Calculations on a free-standing (110) film of 8 cation layers cut from monoclinic (P21/c) Hf0.5Zr0.5O2 (Hf and Zr in alternate planes, with 1 × (O replaced by NH) on each face per 38 Å² cell) with HSE06 on r2SCAN+rVV10 geometries (remark: not checked against measurements) yield a surface formation energy (mean of both faces, relative to the crystal and free NH3 and H2O at 0 K) of 1.91 J/m2, a total energy referenced to the monoclinic (P21/c) bulk crystal and isolated NH3 and H2O at T = 0 K of 569.2 meV per cation, a bulk energy difference ΔE, parent phase minus monoclinic (P21/c) phase of 0.1 meV per cation and a substitution energy relative to the clean slab, per O replaced by NH, with NH3 as reactant and H2O as by-product (negative if exothermic) of 1.122 eV.
Calculations on a free-standing (100) film of 6 cation layers cut from polar orthorhombic (Pca21) HfO2 (polar axis c, with 2 × (O replaced by NH) on each face per 25 Å² cell) with PBEsol on r2SCAN+rVV10 geometries (remark: not checked against measurements) yield a surface formation energy (mean of both faces, relative to the crystal and free NH3 and H2O at 0 K) of 2.84 J/m2, a total energy referenced to the monoclinic (P21/c) bulk crystal and isolated NH3 and H2O at T = 0 K of 806.8 meV per cation, a bulk energy difference ΔE, parent phase minus monoclinic (P21/c) phase of 60.0 meV per cation and a substitution energy relative to the clean slab, per O replaced by NH, with NH3 as reactant and H2O as by-product (negative if exothermic) of 0.953 eV.
Calculations on a freestanding ZrO2 membrane with (011) faces and 4 cation layers, derived from the polar oIII polymorph (Pca2_1) (spontaneous polarization along c, positive termination takes up 1 OH⁻ and negative termination 1 H⁺, both per 38 Å²) with LDA on r2SCAN+rVV10 geometries (remark: not checked against measurements) yield a surface formation energy (mean of both faces, relative to the crystal and free H2O at 0 K) of 1.11 J/m2, a relative energy (references: bulk monoclinic P21/c and free H2O, 0 K) of 695.2 meV per cation and a bulk energy difference ΔE, parent phase minus monoclinic (P21/c) phase of 40.1 meV per cation.